Computed values

## tetragonal Pr2NdSi2(3 0 1) surface (space group P4/mbm)
DFT (r2SCAN) results
surface energy: 1.08 J/m²

## Heusler Pd2HfGa(1 1 1) surface
DFT (r2SCAN) results
surface energy: 1.62 J/m²

## Sc3SbS (space group C2/c), (33-1) surface
DFT (r2SCAN) results
surface energy: 0.88 J/m²

## Ti2Pd2Pt (space group Cmcm), (010) surface
r2SCAN+rVV10 results
surface energy: 1.98 J/m²

## Li5YS4 (space group Immm), (001) surface
DFT (r2SCAN) results
surface energy: 0.44 J/m²

## cubic InAl3As4(2 1 1) surface (space group P-43m)
DFT (r2SCAN) results
surface energy: 1.02 J/m²

## orthorhombic MnIrSi(1 1 1) surface (space group Pnma)
DFT (r2SCAN) results
surface energy: 2.00 J/m²

## monoclinic AgGa16Sn7O32(1 0 0) surface (space group Cm)
DFT (r2SCAN) results
remark: may be polar
surface energy: 0.92 J/m²

## monoclinic Fe8PdGa7Te8O48(1 1 1) surface (space group C2)
DFT (r2SCAN) results
surface energy: 1.03 J/m²

## hexagonal Ba3SnN(10-10) surface (space group P6_3/mmc)
DFT (r2SCAN) results
surface energy: 0.37 J/m²

## LuPd3 (space group Pm-3m), (111) surface
DFT (r2SCAN) results
surface energy: 1.58 J/m²

## hexagonal LaPt4B(11-22) surface (space group P6/mmm)
DFT (r2SCAN) results
surface energy: 1.57 J/m²

## orthorhombic Mg4Hg11NiS16(0 0 1) surface (space group Fmm2)
r2SCAN+rVV10 results
surface energy: 0.52 J/m²

## cubic Zr6PtSn(2 1 1) surface (space group Pm-3)
DFT (r2SCAN) results
surface energy: 1.68 J/m²

## orthorhombic Rb2Hg3Se4(0 0 1) surface (space group Ibam)
r2SCAN+rVV10 results
surface energy: 0.34 J/m²

## orthorhombic Sr3Pd4As4(1 1 1) surface (space group Pmmm)
DFT (r2SCAN) results
surface energy: 0.85 J/m²

## PrAg8Al4 (space group I4/mmm), (110) surface
DFT (r2SCAN) results
surface energy: 1.19 J/m²

## orthorhombic calcium metasilicate (CaSiO3) (space group Imma), (1 2 1) surface plane
DFT (r2SCAN) results
surface energy: 0.83 J/m²

## orthorhombic Tm3Mg2Al(0 0 1) surface (space group Cmmm)
DFT (r2SCAN) results
surface energy: 1.20 J/m²

## trigonal MgHg4O5(01-11) surface (space group P3m1)
r2SCAN+rVV10 results
remark: perhaps lowered by a distortion
surface energy: 0.77 J/m²

## cubic Cu5Zn8(1 1 0) surface (space group I-43m)
DFT (PBEsol) results
surface energy: 1.41 J/m²

## Ag4SnSe5 (space group P21/c), (100) surface
r2SCAN+rVV10 results
remark: perhaps lowered by a distortion
surface energy: 0.41 J/m²

## triclinic CuHf15O32(1 0 1) surface (space group P1)
DFT (r2SCAN) results
surface energy: 1.44 J/m²

## triclinic Sr8Zr7RuO24(0 2 -1) surface (space group P-1)
DFT (r2SCAN) results
surface energy: 1.26 J/m²